Simulation summary

compound  symmetry  functional  remark  result
BaAg2GeSeS3  P1  r²SCAN+rVV10  -  elastic stiffness constant C24 -5.5 GPa; elastic stiffness constant C25 5.5 GPa; elastic stiffness constant C26 -8.3 GPa; elastic stiffness constant C34 -7.1 GPa; elastic stiffness constant C35 9.0 GPa; elastic stiffness constant C36 -3.5 GPa
triclinic nickel diarsenate  P1  r²SCAN+U  -  elastic stiffness constant C45 3.2 GPa; elastic stiffness constant C46 4.5 GPa; elastic stiffness constant C56 9.9 GPa
hexagonal RhMn3Sc2  P63/mmc  r2SCAN  -  elastic stiffness constant C11 150 GPa; elastic stiffness constant C12 53.7 GPa; elastic stiffness constant C13 57.3 GPa; elastic stiffness constant C33 202 GPa; elastic stiffness constant C44 62.8 GPa
triclinic C18H20Au2N8  P-1  r²SCAN+rVV10  -  elastic stiffness constant C24 4.7 GPa; elastic stiffness constant C25 -6.0 GPa; elastic stiffness constant C26 -3.8 GPa; elastic stiffness constant C34 12.6 GPa; elastic stiffness constant C35 -12.1 GPa; elastic stiffness constant C36 -6.7 GPa
SrHgAs2O7  P-1  r2SCAN  -  elastic stiffness constant C44 27.3 GPa; elastic stiffness constant C55 17.9 GPa; elastic stiffness constant C66 20.6 GPa; elastic stiffness constant C14 -1.9 GPa; elastic stiffness constant C15 -5.6 GPa; elastic stiffness constant C16 -0.6 GPa
orthorhombic Cu2Pt3Ti  Cmmm  r2SCAN  -  elastic stiffness constant C44 113 GPa; elastic stiffness constant C55 109 GPa; elastic stiffness constant C66 115 GPa
hexagonal Ni12Ca2P7  P-6  r2SCAN  -  elastic stiffness constant C11 280 GPa; elastic stiffness constant C12 127 GPa; elastic stiffness constant C13 115 GPa; elastic stiffness constant C33 245 GPa; elastic stiffness constant C44 56.2 GPa
La3Ag4In2  C2/m  r2SCAN  -  elastic stiffness constant C11 83.0 GPa; elastic stiffness constant C12 55.7 GPa; elastic stiffness constant C13 45.4 GPa; elastic stiffness constant C22 112 GPa; elastic stiffness constant C23 48.7 GPa; elastic stiffness constant C33 78.1 GPa
tetragonal RhNi3  I4/mmm  r2SCAN  -  elastic stiffness constant C11 308 GPa; elastic stiffness constant C12 184 GPa; elastic stiffness constant C13 180 GPa; elastic stiffness constant C33 319 GPa; elastic stiffness constant C44 139 GPa; elastic stiffness constant C66 145 GPa
monoclinic GaZnBa2N  P21/m  r²SCAN+rVV10  -  elastic stiffness constant C46 -1.0 GPa
orthorhombic Pt3Ta2Se8  Pbam  r2SCAN  -  elastic stiffness constant C11 36.2 GPa; elastic stiffness constant C12 15.0 GPa; elastic stiffness constant C13 10.2 GPa; elastic stiffness constant C22 54.7 GPa; elastic stiffness constant C23 13.9 GPa; elastic stiffness constant C33 139 GPa
hexagonal GaPtMg  P-62m  r2SCAN  -  elastic stiffness constant C11 157 GPa; elastic stiffness constant C12 99.5 GPa; elastic stiffness constant C13 109 GPa; elastic stiffness constant C33 109 GPa; elastic stiffness constant C44 55.7 GPa
triclinic ordered In0.25Ga1.75O3  P-1  r2SCAN  -  elastic stiffness constant C24 27.3 GPa; elastic stiffness constant C25 2.6 GPa; elastic stiffness constant C26 12.3 GPa; elastic stiffness constant C34 3.5 GPa; elastic stiffness constant C35 -8.8 GPa; elastic stiffness constant C36 -14.3 GPa
NiCrV4O12  P1  r²SCAN+U  -  elastic stiffness constant C24 4.5 GPa; elastic stiffness constant C25 -6.6 GPa; elastic stiffness constant C26 18.2 GPa; elastic stiffness constant C34 0.7 GPa; elastic stiffness constant C35 11.4 GPa; elastic stiffness constant C36 -8.8 GPa
cubic Mg3AgSe4  Pm-3m  r2SCAN  -  elastic stiffness constant C11 131 GPa; elastic stiffness constant C12 39.2 GPa; elastic stiffness constant C44 36.9 GPa
orthorhombic K2SmMoO8P  Ibca  r2SCAN  -  elastic stiffness constant C11 124 GPa; elastic stiffness constant C12 33.8 GPa; elastic stiffness constant C13 22.4 GPa; elastic stiffness constant C22 134 GPa; elastic stiffness constant C23 26.1 GPa; elastic stiffness constant C33 92.0 GPa
tetragonal Ag2CuPt  P4mm  r2SCAN  -  elastic stiffness constant C11 215 GPa; elastic stiffness constant C12 92.0 GPa; elastic stiffness constant C13 131 GPa; elastic stiffness constant C33 161 GPa; elastic stiffness constant C44 65.3 GPa; elastic stiffness constant C66 40.1 GPa
CaMn2(P2O7)2  P1  r²SCAN+U  -  elastic stiffness constant C44 18.9 GPa; elastic stiffness constant C55 21.6 GPa; elastic stiffness constant C66 23.4 GPa; elastic stiffness constant C14 7.1 GPa; elastic stiffness constant C15 -5.5 GPa; elastic stiffness constant C16 -1.5 GPa
orthorhombic PtNiMnTa  Pmmm  r2SCAN  -  elastic stiffness constant C44 140 GPa; elastic stiffness constant C55 149 GPa; elastic stiffness constant C66 158 GPa
orthorhombic RuOF2  Pca21  r²SCAN+rVV10  elastically unstable  elastic stiffness constant C44 -5.2 GPa; elastic stiffness constant C55 107 GPa; elastic stiffness constant C66 7.4 GPa
rhombohedral SnScCo2O6  R3  r²SCAN+U  -  elastic stiffness constant C11 322 GPa; elastic stiffness constant C12 153 GPa; elastic stiffness constant C13 121 GPa; elastic stiffness constant C33 255 GPa; elastic stiffness constant C44 78.6 GPa; elastic stiffness constant C14 3.2 GPa
orthorhombic trisilver phosphate  Pmn21  r2SCAN  -  elastic stiffness constant C11 125 GPa; elastic stiffness constant C12 60.0 GPa; elastic stiffness constant C13 63.4 GPa; elastic stiffness constant C22 106 GPa; elastic stiffness constant C23 54.9 GPa; elastic stiffness constant C33 86.3 GPa
tetragonal SnNbZr  I4/mmm  r2SCAN  -  elastic stiffness constant C11 156 GPa; elastic stiffness constant C12 135 GPa; elastic stiffness constant C13 89.5 GPa; elastic stiffness constant C33 238 GPa; elastic stiffness constant C44 50.0 GPa; elastic stiffness constant C66 125 GPa
Ag5S2F  Cm  r2SCAN  -  elastic stiffness constant C11 92.3 GPa; elastic stiffness constant C12 57.5 GPa; elastic stiffness constant C13 63.0 GPa; elastic stiffness constant C22 108 GPa; elastic stiffness constant C23 44.2 GPa; elastic stiffness constant C33 82.9 GPa
orthorhombic PtLa4Se3  Cmmm  r²SCAN+rVV10  -  elastic stiffness constant C44 24.2 GPa; elastic stiffness constant C55 50.5 GPa; elastic stiffness constant C66 23.4 GPa
wolframite-type ReMnO4  P2/c  r²SCAN+U  -  elastic stiffness constant C11 182 GPa; elastic stiffness constant C12 93.5 GPa; elastic stiffness constant C13 95.7 GPa; elastic stiffness constant C22 197 GPa; elastic stiffness constant C23 86.8 GPa; elastic stiffness constant C33 235 GPa
monoclinic CuV3P4O16  Pm  r²SCAN+U  -  elastic stiffness constant C44 52.5 GPa; elastic stiffness constant C55 43.4 GPa; elastic stiffness constant C66 30.8 GPa; elastic stiffness constant C15 0.5 GPa; elastic stiffness constant C25 2.7 GPa; elastic stiffness constant C35 8.0 GPa
monoclinic Sn2AgSbSe4  P2/m  r²SCAN+rVV10  -  elastic stiffness constant C46 13.1 GPa
MgZr3Al  Cmcm  r2SCAN  -  elastic stiffness constant C44 5.2 GPa; elastic stiffness constant C55 63.5 GPa; elastic stiffness constant C66 58.8 GPa
triclinic C20H22CdN8O6  P-1  r²SCAN+rVV10  -  elastic stiffness constant C45 0.0 GPa; elastic stiffness constant C46 -1.9 GPa; elastic stiffness constant C56 -0.7 GPa
Ca4Zn3Ga5  Pm  r2SCAN  -  elastic stiffness constant C46 0.3 GPa
orthorhombic HfCoCuS4  Imma  r2SCAN  -  elastic stiffness constant C44 49.2 GPa; elastic stiffness constant C55 40.0 GPa; elastic stiffness constant C66 35.4 GPa